{"formula": "Fe2TiAl", "sg": "Fm-3m", "xc": "DFT-r2SCAN", "net magnetization [μB per atom]": 0.24, "experiment": "Fe2TiAl (phase not stated): saturation moment per atom = 0.0275 μB (4.2 K)"}